DFT results

Compound & Space group & System & Method & Remark & Result \\
\hline
MgLa2Y & P4mm & (110) surface, 10.4 Å film & r²SCAN & - & surface energy 0.8 J/m2 \\
kesterite-type copper zinc tin selenide & - & vanadium-for-Cu substitution (site 1 of 2), sublattice concentration 1/8 & GGA-PBEsol & doubtful: the moment doesn't fit the electron count, so bands are partly filled on this k-mesh & net spin moment of the cell 2.442 μB; largest spin moment on one atom 2.035 μB \\
V2CrCo & P4/mmm & - & PET-OMat-S (machine-learned potential) & - & shear modulus (Hill average) 69.68 GPa; Young's modulus (Hill average) 187.4 GPa; elastic constant C11 308.8 GPa; elastic constant C12 157.3 GPa; elastic constant C13 139.1 GPa; elastic constant C33 325.8 GPa \\
SiTeI & C2/m & Se substituting for Te, 8.33% Se & r2SCAN+D3(BJ) & - & mean distance from the doped site to its 2 nearest neighbours 2.327 Å \\
ordered Hg0.5Zn0.5S & Pm, no. 6 & v_{S} (q = 0) (site 2 of 6), 24-atom supercell, referenced to the pure elements & HSE & doubtful: it includes the strain energy of another functional's geometry & formation energy 1.5 eV \\
LaNi2O4 & C2/c & Sr substituting for La, 1 in 4 & HSE & - & computed widest gap near the Fermi level 0.548 eV; computed gap between filled and empty levels 0.548 eV; net spin moment of the cell 5 μB; largest spin moment on one atom 0.872 μB \\
MgHg4STe4 & I-4m2 & - & GGA-PBEsol & - & volume 32 Å³/atom \\
SmRhO3 & Pnma & (100) surface, 8.6 Å film & GGA-PBEsol & - & largest spin moment on one atom 5.010 μB \\
Ba5As2 & C2/c & - & DFT-LDA & doubtful: it includes the strain energy of another functional's geometry & formation energy -0.8 eV/atom \\
MoCu2Al6 & P-3m1, no. 164 & - & r²SCAN & - & lattice constant a 3.954 Å; lattice constant c 10.94 Å \\
ordered Ta1.75Nb0.25C & Pm, no. 6 & - & r²SCAN & - & formation energy -0.7 eV/atom \\
Li2AgMnCl6 & P1, no. 1 & Ag_{Li} (q = 0) (site 2 of 2), 30-atom supercell, referenced to the pure elements & GGA-PBEsol & - & formation energy 2.9 eV \\
Ti4NbGe3 & I4/mcm & (100) surface, 10.0 Å film & HSE & doubtful: it includes the strain energy of another functional's geometry & surface energy 2.3 J/m2 \\
MnFe2PtNi2 & Pm & Li substituting for Ni (next to 6 Fe, 2 Mn, 3 Ni and 1 Pt), 8.33% Li & r²SCAN & - & density of states within about 0.4 eV of the Fermi level 0.568 states/eV per atom; spin polarisation near the Fermi level -50.69 %; net spin moment of the cell 68.85 μB; largest spin moment on one atom 3.813 μB \\
Ca8PdAu5 & I-4, no. 82 & Ca_{i} (q = 0), 28-atom supercell, referenced to the pure elements & DFT-LDA & doubtful: it includes the strain energy of another functional's geometry & formation energy 0.1 eV \\
ordered MgS0.2Se0.8(010) & Immm, no. 71 & 5.4 Å thick film & r2SCAN+D3(BJ) & - & electron affinity 2.7 eV \\
Pt2NiSi4(11-20) & R-3m, no. 166 & 9.4 Å thick film & HSE & - & work function 5.0 eV \\
Mn3Ga4 & R-3m, no. 166 & v_{Ga} (q = 0) (11-fold site), 28-atom host supercell & GGA-PBEsol & - & density of states within about 0.4 eV of the Fermi level 0.621 states/eV per atom; spin polarisation near the Fermi level -34.52 %; net spin moment of the cell 30.67 μB; largest spin moment on one atom 2.892 μB \\
CsRbK4Br6 & C2/m, no. 12 & - & EV93 & - & mean electronic relative permittivity 2.417; long-wavelength refractive index (mean over directions) 1.555 \\
EuPdP(11-20) & P6_3/mmc, no. 194 & 6.2 Å thick film & GGA-PBEsol & - & net magnetic moment 2.1 μB/atom \\
NiAg2Al5(11-20) & R3m, no. 160 & 4.3 Å thick film & GGA-PBEsol & doubtful: the cells may differ in a second way, such as a distortion that only some of them made, so their differences needn't come from the stated change & surface energy 1.2 J/m2 \\
AgSnMnTe3 & - & slab model of the (001) surface, around 9 Å in thickness, indices relative to the ordered structure's axes & r²SCAN & - & net magnetic moment 0.7 μB/atom \\
germanium(101) & P4_2/mnm, no. 136 & H-capped slab of thickness 9.7 Å & DFT-LDA & - & electron affinity 3.6 eV \\
RhGa3 & P42/mnm & (100) surface, 12.9 Å film & r²SCAN & - & mean distance to the nearest neighbour 2.437 Å; distance between the film's outermost nuclei 11.74 Å; shortest distance between two atoms 2.350 Å \\
B24AuSi7 & P1 & far pair & GGA-PBEsol & doubtful: the cell isn't fully relaxed & computed widest gap near the Fermi level 0.237 eV; computed gap between filled and empty levels 0.000 eV \\
BaCuZn2 & R-3m & (11-20) surface, 4.3 Å film & GGA-PBEsol & - & density of states within about 0.2 eV of the Fermi level 0.789 states/eV per atom \\
LaAuAl(100) & Imm2, no. 44 & 9.2 Å thick film & r²SCAN & - & density of states within about 0.2 eV of the Fermi level 0.817 states/eV per atom \\
Ti2MoC2Si & P6_3mc, no. 186 & - & r²SCAN & - & lattice constant a 3.072 Å; lattice constant c 17.39 Å \\
AgCu3 & Imma & (001) surface, 22.1 Å film & r²SCAN & - & mean distance to the nearest neighbour 2.539 Å; distance between the film's outermost nuclei 20.41 Å; shortest distance between two atoms 2.461 Å \\
Ni2PbPtO6 & R3, no. 146 & Nb_{Pb}, sublattice concentration 1/4 & HISS & - & net spin moment of the cell 0.024 μB; largest spin moment on one atom 1.735 μB \\
CaScTaIr2 & - & slab model of the (100) surface, roughly 9 Å in thickness, outermost Ir sites occupied by Cu & DFT-LDA & - & net magnetic moment 0.0 μB/atom \\
ZrSc3N4 & Pm-3m, no. 221 & v_{Zr} (q = 0), 32-atom supercell, referenced to the pure elements & LAK & - & formation energy 4.4 eV \\